Computed values

Task: estimate the PBEsol on HSE06 geometries result for Pt on Al's site in alpha-Al2O3 (space group R-3c) (charge -1, spin 1, about C3 symmetry).
Answer: net spin magnetization summed over all Al sites 0.01 electrons, net spin magnetization summed over all O sites 0.73 electrons and net spin magnetization summed over all Pt sites 1.26 electrons

Q: What does r²SCAN on HSE06 geometries give for the Ti-Zn pair (Ti_Al–Zn_Al) in w-AlN (charge -1, spin 1/2, about Cs symmetry)?
A: The net spin magnetization summed over all Al sites is 0.06 electrons, the net spin magnetization summed over all N sites is 0.08 electrons, the net spin magnetization summed over all Ti sites is 0.85 electrons and the net spin magnetization summed over all Zn sites is 0.00 electrons.